We ran DFT-PBE on a phosphorus atom occupying a tellurium lattice site (5-fold site) in a sheet of LaTe3 (1-in-24 replacement) and found that its lattice constant a is 4.412 Å, its height between the outermost atoms is 9.554 Å, its mean distance from the doped site to its 5 nearest neighbours is 3.133 Å and its change in area per atom is -0.802 %.
When B substituting for C in Hf2CH (space group R-3m) (1 in 7) is calculated with DFT-PBEsol, the lattice constant a is 3.293 Å, the lattice constant c is 15.40 Å, the mean distance from the doped site to its 6 nearest neighbours is 2.288 Å and the change in volume per atom is 1.062 %.
We ran DFT-PBE on a tellurium atom occupying an antimony lattice site (site 5 of 5) in ordered Ga0.5Al0.5As0.375Sb0.625 (space group P1) (1-in-10 replacement) and found that its lattice constant a is 4.301 Å, its lattice constant b is 7.401 Å, its lattice constant c is 14.60 Å, its mean distance from the doped site to its 4 nearest neighbours is 2.776 Å and its change in volume per atom is 0.617 %.
When AuNi (space group R-3m) is calculated with DFT-PBE, the lattice constant a is 2.811 Å and the lattice constant c is 12.87 Å.
When ordered Sn0.5Ge1.5Pb (space group I-4m2) is calculated with DFT-PBE, the lattice constant a is 4.502 Å, the lattice constant c is 19.17 Å, the density is 6.420 g/cm³, the mean distance to the nearest neighbour is 2.749 Å and the shortest distance between two atoms is 2.721 Å.
When Sn substituting for In in InGa2AlO6 (space group R3) (1 in 4) is calculated with DFT-PBEsol, the lattice constant a is 5.086 Å, the lattice constant c is 13.62 Å, the mean distance from the doped site to its 6 nearest neighbours is 2.169 Å and the change in volume per atom is 0.921 %.
When an aluminum atom occupying a zinc lattice site in ordered Mg0.6Zn0.4O (space group R-3m) (1-in-14 replacement) is calculated with DFT-PBEsol, the lattice constant a is 3.000 Å, the lattice constant c is 36.69 Å, the mean distance from the doped site to its 6 nearest neighbours is 1.967 Å and the change in volume per atom is 0.421 %.
When a (110) film of CrCo (about 9 Å thick ({100} on the underlying cubic axes)) is calculated with DFT-PBEsol, the lattice constant a is 3.455 Å, the lattice constant b is 3.491 Å, the mean distance to the nearest neighbour is 2.379 Å and the height between the outermost atoms is 6.753 Å.
We ran DFT-PBE on SnCSi6 (space group R3m) and found that its lattice constant a is 7.522 Å and its lattice constant c is 9.338 Å.
When PtHfSe2Te2 (space group Pm) is calculated with PBE+D3(BJ), the lattice constant a is 6.136 Å, the lattice constant b is 3.824 Å, the lattice constant c is 6.251 Å, the density is 8.907 g/cm³, the mean distance to the nearest neighbour is 2.631 Å and the β of the conventional cell is 90.57 °.
When a nickel atom occupying a rhodium lattice site in RhLi4H4 (space group I4/m) (1-in-4 replacement) is calculated with DFT-PBEsol, the lattice constant a is 6.178 Å, the lattice constant c is 4.015 Å, the mean distance from the doped site to its 4 nearest neighbours is 1.641 Å and the change in volume per atom is -1.607 %.
We ran DFT-PBEsol on Al substituting for Ni in LuNi2B2C (space group I4/mmm) (25% Al) and found that its lattice constant a is 3.422 Å, its lattice constant c is 10.96 Å, its mean distance from the doped site to its 4 nearest neighbours is 2.210 Å and its change in volume per atom is 4.125 %.
We ran DFT-PBE on SnGeSi4 (space group Imm2) and found that its lattice constant a is 4.029 Å, its lattice constant b is 4.034 Å and its lattice constant c is 17.16 Å.
We ran DFT-PBEsol on Heusler GaPd2Li and found that its lattice constant a is 5.966 Å.
When ordered Ga0.2Al0.8P (space group Cm) is calculated with DFT-PBE, the lattice constant a is 6.744 Å, the lattice constant b is 3.894 Å and the lattice constant c is 16.05 Å.
When InGa2As3 (space group I-4m2) is calculated with DFT-PBEsol, the lattice constant a is 4.094 Å and the lattice constant c is 17.53 Å.